{"compound": "Cu4Ag2AsPS8", "space_group": "Pm", "method": "r2SCAN+D3(BJ)", "remark": "doubtful: it includes the strain energy of another functional's geometry", "energy of mixing ΔE_mix (reference states: AgCu2PS4 and AgCu2AsS4, both in space group Pmn21) [meV atom⁻¹]": 1.589}